## Li2C2N2SeS in P1
r2SCANh results
computed VBM–CBM gap: 5.2 eV